{"compound": "amorphous In-Ga oxide (In:Ga = 1:2)", "system": "In atom (neighbours O at 2.06, 2.10, 2.11, 2.17 and 2.30 Å; nearest metal Ga at 2.92 Å; 4.73 Å from the defect) at an O vacancy (charge +1; the missing O was bonded to 2 In and 1 Ga; nearest metals Ga at 1.9 Å, In at 2.1 Å, In at 2.4 Å, Ga at 3.0 Å and Ga at 3.4 Å)", "method": "HSE06 on r2SCAN geometries", "remark": "a learned potential made the glass; this form is never the stable one in HSE06", "s-channel spin population in the atom's projector augmented-wave sphere [electrons]": 0.004, "p-electron spin moment of the atom within its PAW sphere [electrons]": 0.003, "d-orbital spin population in the atom's PAW sphere [electrons]": 0.001}
{"compound": "amorphous InGaZnO₄ with a low mass density of 5.24 g cm⁻³", "system": "O atom (neighbours Ga at 1.81 Å (which has 3 O), Zn at 1.97 Å (4 O), Zn at 1.99 Å (4 O); 2.62 Å from the defect) at an O vacancy (charge +1; the missing O was bonded to 2 Ga and 1 Zn; nearest metals Ga at 1.8 Å, Ga at 1.8 Å, Zn at 2.2 Å, Ga at 3.2 Å and In at 3.4 Å)", "method": "HSE06 on r2SCAN geometries", "remark": "a learned potential made the glass; this form is never the stable one in HSE06", "s-channel spin population in the atom's projector augmented-wave sphere [electrons]": 0.007, "p-electron spin moment of the atom within its PAW sphere [electrons]": 0.061}
{"compound": "In-Ga-Zn oxide (amorphous, 2:1:2 metal atomic ratio)", "system": "In atom (neighbours O at 2.08, 2.09, 2.12, 2.24 and 2.29 Å; nearest metal Zn at 3.15 Å; 4.44 Å from the defect) at an O vacancy (charge +1; the missing O was bonded to 3 In and 1 Ga; nearest metals Ga at 1.8 Å, In at 2.4 Å, In at 2.4 Å, In at 2.5 Å and Ga at 3.6 Å)", "method": "LAK on r2SCAN geometries", "remark": "a learned potential made the glass; this form is never the stable one in HSE06", "s-channel spin population in the atom's projector augmented-wave sphere [electrons]": 0.002, "p-electron spin moment of the atom within its PAW sphere [electrons]": 0.000, "d-orbital spin population in the atom's PAW sphere [electrons]": 0.000}
{"compound": "a-InGaO (In:Ga = 2:1)", "system": "In atom (neighbours O at 2.16, 2.16, 2.20, 2.23, 2.27 and 2.27 Å; nearest metal In at 3.12 Å; 5.22 Å from the defect) at an O vacancy (charge +1; the missing O was bonded to 4 In; nearest metals In at 2.1 Å, In at 2.1 Å, In at 2.4 Å, In at 2.4 Å and Ga at 3.8 Å)", "method": "r2SCAN", "remark": "a learned potential made the glass; it may ionize in a larger cell", "s-channel spin population in the atom's projector augmented-wave sphere [electrons]": 0.002, "p-electron spin moment of the atom within its PAW sphere [electrons]": 0.001, "d-orbital spin population in the atom's PAW sphere [electrons]": 0.000}
{"compound": "amorphous In-Ga-Zn oxide (In:Ga:Zn = 5:1:6)", "system": "H atom (neighbours Zn at 1.65 Å (which has 3 O), In at 1.88 Å (5 O); nearest O at 2.44 and 2.66 Å) at an O vacancy holding one H (charge 0; as H on metal; the missing O was bonded to 1 In and 3 Zn; nearest metals Zn at 1.9 Å, Zn at 2.0 Å, In at 2.2 Å, Zn at 2.2 Å and Zn at 3.1 Å)", "method": "HSE06 on r2SCAN geometries", "remark": "a learned potential made the glass; it may ionize in a larger cell; this form is never the stable one in HSE06", "s-channel spin population in the atom's projector augmented-wave sphere [electrons]": 0.006}
{"compound": "amorphous In-Ga-Zn oxide (In:Ga:Zn = 1:1:2)", "system": "In atom (neighbours O at 2.07, 2.11 and 2.17 Å; nearest metal Zn at 2.95 Å; 1.64 Å from the defect) with the most spin in its sphere at an O vacancy (charge +1; the missing O was bonded to 1 In, 1 Ga and 2 Zn; nearest metals In at 1.6 Å, Zn at 2.3 Å, Zn at 2.5 Å, Ga at 2.7 Å and Zn at 3.5 Å)", "method": "LAK on r2SCAN geometries", "remark": "a learned potential made the glass; this form is never the stable one in HSE06", "s-channel spin population in the atom's projector augmented-wave sphere [electrons]": 0.172, "p-electron spin moment of the atom within its PAW sphere [electrons]": 0.119, "d-orbital spin population in the atom's PAW sphere [electrons]": -0.012}
{"compound": "amorphous Ga2O3", "system": "Ga atom (neighbours O at 1.84, 1.84, 1.86 and 1.90 Å; nearest metal Ga at 3.16 Å; 4.13 Å from the defect) at an O vacancy (charge +1; the missing O was bonded to 4 Ga; nearest metals Ga at 1.7 Å, Ga at 2.1 Å, Ga at 2.2 Å, Ga at 2.3 Å and Ga at 3.3 Å)", "method": "r2SCAN", "remark": "a learned potential made the glass; this form is never the stable one in HSE06", "s-channel spin population in the atom's projector augmented-wave sphere [electrons]": 0.006, "p-electron spin moment of the atom within its PAW sphere [electrons]": 0.005, "d-orbital spin population in the atom's PAW sphere [electrons]": 0.001}
{"compound": "a-InGaO (In:Ga = 1:1)", "system": "In atom (neighbours O at 2.08, 2.08, 2.10, 2.10 and 2.19 Å; nearest metal Ga at 2.93 Å; 4.74 Å from the defect) at an O vacancy (charge +1; the missing O was bonded to 1 In and 2 Ga; nearest metals Ga at 1.7 Å, In at 1.9 Å, Ga at 2.6 Å, Ga at 3.3 Å and In at 3.4 Å)", "method": "r2SCAN", "remark": "a learned potential made the glass; this form is never the stable one in HSE06", "s-channel spin population in the atom's projector augmented-wave sphere [electrons]": 0.002, "p-electron spin moment of the atom within its PAW sphere [electrons]": 0.002, "d-orbital spin population in the atom's PAW sphere [electrons]": 0.001}